DFT results

| Compound | Theory | Remark | Thermochemical threshold at 0 K [eV] |
|---|---|---|---|
| gas-phase ion-pair formation e⁻ + Mo(O)Me → MoMe⁺ + O⁻ + e⁻ | CCSD(T)//ωB97X-D3(BJ) | not checked against measurements; some of this molecule's thresholds have a large triples correction | 12.13 |